Formula, Symmetry, Functional, Calculated band gap [eV]
LiSbZr2O6, #12, HSE06@PBE, 3.76